First-principles data

PET-OMat-S (machine-learned potential) gives ZrMoN2 (space group R-3m) (+2.25% shear, axes [0001] and [11-20]) an energy relative to the unstrained structure of 3.363 meV atom⁻¹ and a shear component of the stress tensor of 4.246 GPa.
PBE gives TmV4Co4Ni4 (space group I4/mmm) a volume of 12.7 Å³/atom.
WC predicts that HgMnSSe (space group P3m1) (in the unit cell of HgZnSSe) has a largest single-site spin moment (m_max) of 4.448 μB.
PET-OMat-S (machine-learned potential) predicts that La2MnVO6 (space group R-3) has a C44 of 4.99 GPa.
rVV10 predicts that WMo3Se4Te4 (space group Imm2) ((010)-plane biaxial strain: +0.75%) has a CBM effective mass of 0.59 m_e.
PET-OMat-S (machine-learned potential) gives KIrMnAs2 (space group I-4m2) (remark: without LO-TO splitting) a highest-frequency Γ mode without LO–TO splitting of 258 cm^-1.
PBEsol predicts that Ba2ZrRuO6 (space group P4/mmm) (remark: not the ground state) has a volume of 13.7 Å³/atom.
PBE+D3(BJ) predicts that B4SbP3 (space group P-43m) ((110)-plane biaxial strain: +1%) has a hole eff. mass (directional harmonic avg.) of 0.290 m_e.
optB88-vdW predicts that Ta2NbSe2Te4 (space group Cm) (-0.75% uniaxial strain along [001]) has a volume of 26.2 Å³/atom.
PBEsol predicts that MgGeCSe (space group R3m) has a volume of 19.4 Å³/atom.
LDA predicts that LaIrP (space group I4_1md) ((110)-plane biaxial strain: -2.25%) has a density of electronic states g(E) within roughly 0.2 eV on either side of the Fermi level of 0.681 states/eV per atom.
PBE predicts that LiAsO2 (space group R-3m) (in the unit cell of LiSbO2) has a calculated electronic band gap of 0.56 eV.